Calculated properties

Crystal & Case & Method & Remark & Distance from the attacked B to the leaving O [Å] & Distance from the attacked B to the molecule's O [Å] & Distance from the molecule's O to the transferred H [Å] & Distance from the leaving O to the transferred H [Å] \\
\hline
borophosphosilicate glass with three B and two P to 14 Si (modelled as Si28B6P4O75) & reaction B-O + CH3OH → B-OCH3 + H-O of one molecule with one B-O bond, at one 1.35 Å bond picked for a low product, with the attacked B bonded to 3 O, and the leaving O to 1 B and 1 Si at an angle of 155° to the bond, with the molecule beside it, before it reacts & r²SCAN+rVV10 & the glass is a bond-switching model & 1.43 & 1.57 & 1.05 & 2.51 \\